* orthorhombic TiAg intermetallic [#51], (010) in-plane biaxial strain of +2.4%, no out-of-plane cell relaxation: LDA+SOC net magnetization 0.28 μ_B/atom
* hexagonal MgAgSn intermetallic [#194]: PBEsol average volume per atom 20.9 Å³ per atom
* orthorhombic ZnAl2O4 (zinc aluminum oxide) [#63]: r2SCAN formation energy per atom -2.73 eV per atom [expt.: ZnAl2O4 (gahnite, Fd-3m): formation enthalpy = -493.6 kcal/mol, or -3.058 eV/atom (298 K)]
* trigonal BaSi2 [P-3m1], at 4 GPa: r2SCAN (remark: doubtful) density of states N(E) averaged over approximately E_F ± 0.2 eV 0.335 states/eV per atom
* tetragonal ZrHfCN [#119]: r2SCAN density of states N(E) averaged over approximately E_F ± 0.2 eV 0.216 states/eV per atom
* L11 PdPt: r2SCAN formation energy per atom -0.05 eV per atom
* fluorite-type CrO2 [#225]: PBEsol+DMFT calculated band gap E_g 1.93 eV
* tetragonal MnPd intermetallic [#123]: OFR2 net magnetization 0.00 μ_B/atom
* tetragonal ZnPbP2 (zinc lead phosphide) [#122]: GAM elastic stiffness constant C44 45.56 GPa, Poisson's ratio (Voigt–Reuss–Hill average) 0.224, polycrystalline longitudinal elastic wave velocity v_l 4.213 km s⁻¹, polycrystalline transverse sound velocity 2.513 km s⁻¹, Debye temperature (elastic) 283.9 K
* orthorhombic Mo2In3Sb (molybdenum indium antimonide) [#42]: PBEsol average volume per atom 20.7 Å³ per atom
* hexagonal LiLa2C3O9F [#187]: LDA average volume per atom 11.2 Å³ per atom
* SnGeSi4 [P3m1], at 1 GPa: PBEsol average volume per atom 22.4 Å³ per atom
* rhombohedral RbIrS2 (rubidium iridium sulfide) [#166]: LDA (remark: without LO-TO splitting) highest-frequency Γ mode without LO–TO splitting 355 cm⁻¹
* tetragonal TiTa2Al4 intermetallic [#139]: AM05 formation energy per atom -0.21 eV per atom
* orthorhombic NbPt2 intermetallic [#71], +4.5% [100]/[001] shear strain: HSE06 (remark: without LO-TO splitting) highest-frequency Γ mode without LO–TO splitting 200 cm⁻¹
* monoclinic AlBiSe (aluminum bismuth selenide) [#11], uniaxial strain ε = -1.2% along [010]: rVV10 average volume per atom 30.5 Å³ per atom